First-principles data

crystal; system; theory; greatest force pulling the S back [eV/Å]; rise of the S at the greatest force [Å]; angle of its flight from the normal (as the S comes clear) [degrees]; kinetic energy of its lateral motion (as the S comes clear) [eV]; kinetic energy of the slab (as the S comes clear) [eV]; largest displacement in the slab (as the S comes clear) [Å]
(111) surface of copper, initially bare, with 4.6 sulfur atoms added per square nanometer; recoil ejection of S from the surface, one trajectory with 4.938 eV imparted along the outward normal to the topmost atom, S, held to the surface by 3 S-Cu bonds, 0.66 nm² surface cell at 0 K; r2SCAN molecular dynamics; 3.59; 0.69; 2; 0.00; 0.12; 0.15